Calculated properties

- diamond cubic Si (Fd-3m), C on Si's site next to interstitial Co, charge 0, spin 1/2, about C2v symmetry, nucleus: Si with 4 Si at 2.33 to 2.40 Å and 1 Co at 2.34 Å, 2.34 Å from the atom with the most spin, mean of 2 alike: HSE06 hybrid DFT (remark: the isotropic part lacks core polarization) smallest-magnitude principal value of the ²⁹Si hyperfine tensor -1.65 MHz, ²⁹Si hyperfine parameter A2 (principal values ordered by magnitude) -2.91 MHz, ²⁹Si principal hyperfine coupling constant of largest magnitude -13.0 MHz
- amorphous Ga2O3 containing an H_i defect, 180-atom sample no. 3: HISS (remark: a learned potential made the glass; the activation energy is too high, to judge by measurements) minimax barrier for long-range diffusion starting at the lowest-energy site, charge state +1 1.50 eV
- gallium(III) phosphide (F-43m, No. 216), In substituting for Ga at the (111) coherent twin boundary, a rotation twin, charge 0, relative to its site in the bulk: r2SCAN (VASP) (remark: not checked against measurements) segregation energy E_seg (negative if favourable) in locally hexagonal stacking, 1.2 Å from the fault centre on the anion-face side -0.028 eV, E_site at d = 2.0 Å from the fault center (cation-face side, cubic layer) -0.013 eV, site energy at 4.3 Å from the fault center toward the anion face (cubic stacking) 0.001 eV, E_site at d = 5.1 Å from the fault center (cation-face side, cubic layer) 0.000 eV, site energy at 7.5 Å from the fault center toward the anion face (cubic stacking) 0.000 eV
- Si–O bond cleavage in Si(OH)3-OSi(OH)3 (a cluster model of SiO2) by OH⁻ in aqueous solution, 6 further explicit waters, etchant at 1 mol/L, associative path: r2SCAN-D4/SMD//B3LYP-D4 (remark: this method missed its lab check; in ωB97M-V/SMD it lies below a neighboring minimum, so is no barrier from that side) Gibbs free energy of TS2 (2 H transfers) relative to the separated reactants at 25 °C 4.8 kJ mol⁻¹
- amorphous SiO2 with 4.1 OH/nm², band of the bend of OH bonded to Si (3 modes per cell) at the reacting site after the step O-H* + HfCl4 → O-HfCl3* + HCl, 1.5 nm² cell: r2SCAN+rVV10 (remark: not checked against measurements; one small patch, and a learned potential made the glass; the product may have lower forms) IR intensity per cell with the field normal to the surface 34 km/mol
- a random zinc-blende Ga0.5In0.5Sb alloy: r2SCAN meta-GGA average Bader charge on In 0.52 e, average Bader charge on Ga 0.39 e, average Bader charge on Sb -0.46 e
- zinc-blende ZnS(110), with one H2S for each top Zn, a third of them split into SH and H, reaction S-H* + HfCl4 → S-HfCl3* + HCl (first ligand exchange), 1.22 nm² cell: r2SCAN+rVV10 Bader charge of the reacting S atom at the transition state -0.57 e, Bader charge of the reacting H atom at the transition state 0.34 e, Bader charge of the reacting Hf atom at the transition state 2.39 e, Bader charge of the reacting Cl atom at the transition state -0.37 e
- N_O defect in a-In-Ga-Zn-O with a cation ratio of In:Ga:Zn = 1:4:1, at an O site originally bonded to Ga at 1.83 Å, Ga at 1.87 Å, In at 2.25 Å: HSE06 hybrid DFT (remark: a learned potential made the glass; not checked against measurements, and a related check on crystals missed; one site in one model) O vacancy filling energy relative to ½N2 (q = 0 empty, q = -1 filled, EF at the CBM, negative if exothermic) -0.26 eV, O vacancy filling energy relative to ½N2 (q = +2 empty, q = -1 filled, EF at the CBM, negative if exothermic) -1.11 eV